Cu (copper) [Fm-3m], C_i–Cl_Cu defect pair, 108-atom host supercell, defects separated by 3.38 Å, no host atom adjacent to both, 6 copper atoms next to the carbon by RPBE on rescaled r²SCAN geometries (remark: not checked against measurements) → pair binding energy (positive when binding is favorable) 0.183 eV